Simulation summary

| Formula | Space group | System | Method | Remark | Result |
|---|---|---|---|---|---|
| Zn3S2Te | P3m1 | - | HSE06 | - | computed band gap 1.16 eV |
| In2PSb | Cm | - | PET-OMat-S (machine-learned potential) | doubtful: it relaxed to a cell whose proportions differ from the given one's by over 8% | formation energy 0.05 eV per atom |
| ZrTa3Si4 | Pmm2 | - | PET-OMAD-S (machine-learned potential) | without LO-TO splitting | highest zone-center phonon frequency 417 cm⁻¹ |
| FeNiGe | P63/mmc | +1.6% isotropic strain within the (11-20) plane | LDA | - | computed band gap 0.00 eV |
| MgZn2O3 | Cm | Cm configuration, 39% heteroatomic pairs | rigid-ion Morse (force field) | - | energy relative to the Cm order with 44% unlike pairs 0.298 meV/atom |
| Ni2Cu3Al3 | P4mm | P = 15 GPa | BLYP | - | density of states within about 0.2 eV of the Fermi level 0.361 states/eV per atom |
| Sr2CuO2I2 | - | two-dimensional crystal | PBEsol | - | work function 6.08 eV |
| Na2In2S3 | C2/m | +0.8% biaxial strain in the (010) plane | PBE | - | longest distance from In to its first shell of neighbours 2.778 Å; strain normal to the (010) plane -0.414 % |
| ordered K0.5Na0.5TaO3 | P4/mmm | - | r2SCAN | - | shear modulus (Hill average) 125.2 GPa; Young's modulus (Hill average) 313.6 GPa; elastic constant C11 469.7 GPa; elastic constant C12 83.15 GPa; elastic constant C13 79.73 GPa |
| ordered Sn0.5Ge0.25Si0.25 | C2/m | - | r2SCAN | doubtful | density of states within about 0.2 eV of the Fermi level 0.035 states/eV per atom |
| Mo6GaAs | Pm-3 | +1% isotropic strain within the (001) plane | PET-MAD-S 1.6 (machine-learned potential) | - | energy relative to the unstrained cell 3.679 meV/atom; mean in-plane stress, positive in tension 4.029 GPa |
| MgHfO3 | P4mm | - | r2SCAN | - | mean electron effective mass 0.43 electron masses |
| monoclinic Ga2Se3 | - | -1% isotropic strain within the (100) plane | PBE | - | longest distance from Se to its first shell of neighbours 2.509 Å; strain normal to the (100) plane 0.373 % |
| Mo2NbGe6 | C222 | - | PBE | - | density of states within about 0.2 eV of the Fermi level 0.405 states/eV per atom |
| wurtzite MgO | - | under biaxial strain of +2% in the (10-10) plane, other dimensions fixed | PBE | - | energy relative to the unstrained cell 6.993 meV/atom; mean in-plane stress, positive in tension 4.662 GPa |
| SrIn2TiO6 | R32 | - | PBEsol | doubtful | hole mass (harmonic mean over directions) 1.912 m_e |
| ZrGeO4 | I-4m2 | - | r2SCAN+rVV10 | - | hole mass (harmonic mean over directions) 4.594 m_e; shear modulus (Hill average) 58.98 GPa; Young's modulus (Hill average) 161.0 GPa; elastic constant C11 338.1 GPa; elastic constant C12 114.1 GPa |
| ordered Zr0.5Hf0.5GeSi | C2 | uniaxial strain ∥ [001]: -2.25% | PBEsol | - | computed band gap 0.00 eV |
| Ga2NP | P3m1 | -4.5% isotropic strain within the (0001) plane | r2SCAN | - | density of states within about 0.2 eV of the Fermi level 0.090 states/eV per atom |
| HfWTi2Si4 | Pm | - | SevenNet-l3i5 (machine-learned potential) | without LO-TO splitting | highest zone-center phonon frequency 440 cm⁻¹ |
| AgTlI2 | I4/mcm | +0.5% isotropic strain within the (001) plane | PBEsol | - | energy relative to the unstrained cell 0.163 meV/atom; mean in-plane stress, positive in tension 0.169 GPa |
| SnSi2O6 | C2/c | +1% biaxial strain in the (100) plane, other dimensions held | PBEsol | - | mean distance to the nearest neighbour 1.672 Å; shortest distance from O to its first shell of neighbours 1.610 Å; longest distance from O to its first shell of neighbours 1.685 Å |
| NbZrC2 | P4/nmm | - | PBEsol | - | computed band gap 0.00 eV |
| W2MoO9 | Cmmm | under biaxial strain of +1.6% in the (001) plane, other dimensions fixed | PBEsol | - | energy relative to the unstrained cell 10.18 meV/atom; mean in-plane stress, positive in tension 6.980 GPa |